Computed values

DFT (PBEsol) predicts that Pd$_2$NiAu(110) surface [P4/mmm] (5.9 Å thin film) has a work function Φ of 5.20 eV.